First-principles data

Na₄Hg₃Sn (space group R3̄m, no. 166) by r2SCAN meta-GGA → theoretical band gap 0.00 eV
Ba2CuSbO6 (space group Fm-3m) by HSE06 hybrid DFT → theoretical band gap 0.76 eV
CdFeO₃ (space group Pnma, no. 62) by r2SCAN meta-GGA → density 6.88 g/cm³, cohesive energy 4.20 eV/atom, states at Fermi level 0.084 per eV per atom
Rb₇Ni₂F₁₁ (space group I4/mmm, no. 139) by r2SCAN+U → density 4.20 g/cm³, energy above competing phases 2 meV/atom
IrPtSi (space group F4̄3m, no. 216) by DFT (PBE) → net magnetic moment 0.00 μB/atom
LuNi₂Be₃ (space group P6/mmm, no. 191) by r2SCAN meta-GGA → bulk modulus 136 GPa
SrCu2GeSe4 (space group Ama2), compare: mixture by DFT (PBEsol) → volume in PBEsol 23.09 Å³ per atom, formation energy in PBEsol -0.691 eV per atom
lithium antimonate (LiSbO₃) (space group Pnna, no. 52) by HSE06 hybrid DFT → theoretical least direct gap 4.28 eV